DFT results

Sr2Au3Sn4Ge (space group P-4m2), neutral Au self-interstitial, 30 atoms per supercell / HSE06 / electronic DOS in a window of about ±0.4 eV centered on the Fermi energy: 0.285 states/eV per atom
YPtPdIn (space group P-3m1) / rev-vdW-DF2 / electronic DOS in a window of about ±0.4 eV centered on the Fermi energy: 0.522 states/eV per atom
Hf3Zr3CoSb2 (space group P-62m), Sc substituting for Hf, with 11.1% scandium / SCAN+rVV10 / electronic DOS in a window of about ±0.4 eV centered on the Fermi energy: 0.826 states/eV per atom
Rh2NiAl (space group P4/mmm), Si substituting for Al, 1 in 8 / r2SCAN (remark: doubtful: the average over energy may be far from the value at the Fermi level itself, and can even change the other way) / electronic DOS in a window of about ±0.4 eV centered on the Fermi energy: 0.880 states/eV per atom
ScFe2Al4 (space group I4/mmm) / r2SCAN / electronic DOS in a window of about ±0.4 eV centered on the Fermi energy: 0.511 states/eV per atom / spin polarisation near the Fermi level: -14.74 % / highest spin magnetic moment among all atomic sites: 2.296 Bohr magnetons
IrCu2O5 (space group C2/c), S substituting for O (2-fold site), 1 out of 30 / r2SCAN / electronic DOS in a window of about ±0.4 eV centered on the Fermi energy: 0.629 states/eV per atom
Mo3Ir (space group Pm-3n) / WC / electronic DOS in a window of about ±0.4 eV centered on the Fermi energy: 1.104 states/eV per atom
UCu2Si2 (space group I4/mmm), Sr substituting for U, 1 out of 5 / PBEsol+SOC / electronic DOS in a window of about ±0.4 eV centered on the Fermi energy: 1.039 states/eV per atom / total spin moment ms of the cell: 7.427 Bohr magnetons / highest spin magnetic moment among all atomic sites: 1.676 Bohr magnetons / largest absolute orbital contribution to an atom's magnetic moment: 2.343 Bohr magnetons
CaCuO2 (space group P4/mmm), Rh substituting for Cu, 1 out of 8 / SOGGA / electronic DOS in a window of about ±0.4 eV centered on the Fermi energy: 0.310 states/eV per atom / spin polarisation near the Fermi level: -27.27 % / total spin moment ms of the cell: 1.866 Bohr magnetons / highest spin magnetic moment among all atomic sites: 0.890 Bohr magnetons
RuRh2Ga3 (space group P-3m1), neutral Ru vacancy, 36-atom cell / PBEsol / electronic DOS in a window of about ±0.4 eV centered on the Fermi energy: 0.296 states/eV per atom
Zr12InAl3 (space group P4/mmm), neutral Al self-interstitial, 32 atoms per supercell / PBEsol / electronic DOS in a window of about ±0.4 eV centered on the Fermi energy: 0.871 states/eV per atom
Ta4Co3 (space group P6/mmm), neutral B interstitial, 28 atoms per supercell / LDA / electronic DOS in a window of about ±0.4 eV centered on the Fermi energy: 0.939 states/eV per atom
IrCo2Ga (space group F-43m), Mn substituting for Co (next to 4 Co and 4 Ir), with 25% manganese / vdW-DF-C09 / electronic DOS in a window of about ±0.4 eV centered on the Fermi energy: 0.861 states/eV per atom / spin polarisation near the Fermi level: -18.17 % / total spin moment ms of the cell: 7.668 Bohr magnetons / highest spin magnetic moment among all atomic sites: 2.979 Bohr magnetons
RhPtSi (space group F-43m), neutral Si vacancy, 48-atom cell / WC / electronic DOS in a window of about ±0.4 eV centered on the Fermi energy: 0.445 states/eV per atom
CeRu2P2 (space group I4/mmm), S substituting for P, 1 in 10 / r2SCAN+D3(BJ)-ATM / electronic DOS in a window of about ±0.4 eV centered on the Fermi energy: 1.290 states/eV per atom
molybdenum mononitride (space group P63/mmc), Pt substituting for Mo (site 2 of 2), 1 out of 16 / r2SCAN / electronic DOS in a window of about ±0.4 eV centered on the Fermi energy: 0.400 states/eV per atom
WSnS4 (space group Cm) / SCAN+rVV10 / electronic DOS in a window of about ±0.4 eV centered on the Fermi energy: 0.303 states/eV per atom
La5Ir2Zn5 (space group C2/m) / PBEsol / electronic DOS in a window of about ±0.4 eV centered on the Fermi energy: 0.852 states/eV per atom / Hill-averaged shear modulus GH: 12.89 GPa / Young's modulus (Voigt–Reuss–Hill average): 36.02 GPa / Poisson's ratio (Hill): 0.398 / polycrystalline longitudinal sound velocity: 3.046 km/s / isotropic aggregate VS: 1.256 km/s
SrNb6Sn6 (space group P6/mmm), neutral Sn vacancy (site 2 of 3), 26-atom cell / optB88-vdW / electronic DOS in a window of about ±0.4 eV centered on the Fermi energy: 0.726 states/eV per atom
Sr3Pt4Zn4 (space group Immm), neutral Zn antisite on the Pt site (3-fold site), 33 atoms per supercell / r2SCAN / electronic DOS in a window of about ±0.4 eV centered on the Fermi energy: 0.350 states/eV per atom
Y10Sn3As3 (space group P-62m) / OFR2 / electronic DOS in a window of about ±0.4 eV centered on the Fermi energy: 0.706 states/eV per atom
L12 Ni3Sn (space group Pm-3m) / MS-PBEl / electronic DOS in a window of about ±0.4 eV centered on the Fermi energy: 0.733 states/eV per atom
Ru9Zn7Sb8 (space group Fm-3m) / r2SCAN+SOC / electronic DOS in a window of about ±0.4 eV centered on the Fermi energy: 0.609 states/eV per atom
Mn2FeSn (space group F-43m) / r2SCAN / electronic DOS in a window of about ±0.4 eV centered on the Fermi energy: 0.906 states/eV per atom / spin polarisation near the Fermi level: -55.76 % / highest spin magnetic moment among all atomic sites: 3.667 Bohr magnetons